PBEsol predicts that the band of the bend of SiH bonded to Ge and two Si (2 modes per cell) at the reacting site after the step SiH3CH3(g) → SiH2CH3* + H* (at two bonded surface atoms (bare Ge and bare Ge)) on otherwise H-terminated Si(110) (computational cell 1.3 nm² in area) (remark: the product may have lower forms) has a harmonic wavenumber (intensity-weighted mean) of 594 cm-1. binary-encounter-Bethe (BEB) theory on G0W0 levels//ωB97X-D3(BJ) gives gaseous TaF3 (name: tantalum trifluoride) (remark: not checked against measurements) a total electron-impact ionization cross section at 8 eV of 0.0210 Å², a total electron-impact ionization cross section at 10 eV of 0.533 Å², a total electron-impact ionization cross section at 12 eV of 1.00 Å², a total electron-impact ionization cross section at 15 eV of 1.55 Å², a total electron-impact ionization cross section at 20 eV of 2.84 Å² and a total electron-impact ionization cross section at 30 eV of 5.12 Å². optB88-vdW//rev-vdW-DF2 gives the dissociation of adsorbed HfI4 into adsorbed HfI3 and I on the Hf/N-terminated HfN(100) surface (remark: this method puts whole depositions too far uphill) a reaction energy (each species adsorbed separately) of 0.45 eV. CCSD(T)//ωB97X-D3(BJ) predicts that gaseous ZnMePh (name: methyl(phenyl)zinc) (remark: not checked against measurements) has a vertical ionization energy of 9.05 eV and an adiabatic ionization energy of 8.70 eV. HSE06 on r2SCAN geometries gives an O atom (bonded to 4 Zn; 3.02 Å from the defect) at an O vacancy with one H 3.9 Å away (charge -1; as H on metal; the missing O was bonded to 4 Zn; the metals nearest to the vacant site are Zn at 1.6 Å, Zn at 1.8 Å, Zn at 1.9 Å, Zn at 2.1 Å and Zn at 2.9 Å) in amorphous ternary oxide containing gallium and zinc in a mole ratio of 1 to 2 (remark: such values missed their lab check; a learned potential made the glass; it may ionize in a larger cell; metals trap two of the electrons, and in HSE06 such forms are almost never as stable as charge +1; the sign means little, as η is near 1) a quadrupole coupling C_Q of ¹⁷O of -2.48 MHz. ωB97X-D3(BJ) gives the gas-phase protolysis Ta((CH3)3CN)(N(CH3)2)3 + (CH3)2NNH2 → Ta(CH3N(CH3)NH)((CH3)3CN)(N(CH3)2)2 + HN(CH3)2 an activation entropy at 298 K and 1 bar (from separated reactants, singlet path) of -216.4 J/(mol K) and a zero-point contribution to the activation enthalpy (from separated reactants, singlet path) of -2.1 kJ/mol. r2SCAN+rVV10 predicts that a metal–ferroelectric–metal stack (P4mm PbZr0.5Ti0.5O3 (001) film, IrAl (001) electrodes with Ir termination, short-circuited) (17 cation planes thick, ending in (Zr,Ti)O2, ordered alloy, CsCl-type IrAl strained to fit the film, abrupt single-domain model, at the interface that the polarization points toward) (remark: not checked against measurements; the electrode is strained by up to 5.7%) has an areal density of contacts from the film's O to the electrode's Ir of 12.6 per nm², a shortest length of contacts from the film's O to the electrode's Ir of 2.20 Å, a mean length of contacts from the film's O to the electrode's Ir of 2.20 Å, an areal density of contacts from the film's Ti to the electrode's Ir of 12.6 per nm², a shortest length of contacts from the film's Ti to the electrode's Ir of 2.72 Å and a mean length of contacts from the film's Ti to the electrode's Ir of 2.72 Å. PBEsol predicts that the band of the Si-N stretch of NH2 bonded to Hf and Si (the lower in wavenumber of 2 such; 2 modes per cell) at the reacting site before the step N-HfCl2(NH2)* + NH3 → N-HfCl(NH2)2* + HCl (earlier: HfCl4 binds at N-H and loses Cl as HCl, then NH3 replaces the grafted group's Cl with NH2, releasing HCl) on β-Si3N4(0001) with 6.0 NH2/nm² and 6.0 NH/nm² (computational cell 1.5 nm² in area) (remark: such values missed their lab check in r2SCAN+rVV10; less sure, as it couples to atoms that were held) has a harmonic wavenumber (intensity-weighted mean) of 758 cm-1. rev-vdW-DF2 gives Mo(CH2CHCH2)Cp(CO)2 adsorbed on Mo(111) (remark: this method missed its lab check; some starts fell apart, so it may be short-lived) an adsorption energy (negative if bound) of -4.90 eV and a formation energy (against Mo(s), CH4(g), H2O(g) and H2(g)) of 7.60 eV. r2SCAN predicts that an O atom (bonded to 2 In and 1 Ga; 2.77 Å from the defect) at an O vacancy (charge 0; the missing O was bonded to 1 In, 1 Ga and 2 Zn; nearest metals Ga at 1.3 Å, Zn at 1.8 Å, Zn at 1.9 Å, In at 2.4 Å and In at 3.3 Å) in non-crystalline In–Ga–Zn oxide with [In]:[Ga]:[Zn] = 2:3:1 (remark: such values missed their lab check; a learned potential made the glass) has a quadrupole coupling C_Q of ¹⁷O of 5.54 MHz and a field-gradient asymmetry η of 0.17. r2SCAN+rVV10 predicts that Pca2₁ Hf0.5Zr0.5O2 with Al on 6.25% and Ta on 6.25% of the cation sites ((001)-oriented film at 0% epitaxial strain, biaxial, one Hf14Zr14Al2Ta2O64 special quasirandom structure, uniform switching through the t-phase) (remark: the tetragonal structure is distorted) has a mean travel of the anions relative to the cations of 0.510 Å and an effective charge of an anion over its travel of -1.96 e. LAK on r2SCAN geometries predicts that an O atom (bonded to 1 In and 2 Ga; 2.92 Å from the defect) at an O vacancy holding one H (charge -1; as H on metal; the missing O was bonded to 2 In and 2 Zn; nearest metals In at 1.7 Å, In at 2.1 Å, Zn at 2.3 Å, Zn at 2.3 Å and In at 3.2 Å) in amorphous In-Ga-Zn oxide (In:Ga:Zn = 4:2:3) (remark: such values missed their lab check; a learned potential made the glass; metals trap two of the electrons, and in HSE06 such forms are almost never as stable as charge +1) has a quadrupole coupling C_Q of ¹⁷O of 5.12 MHz.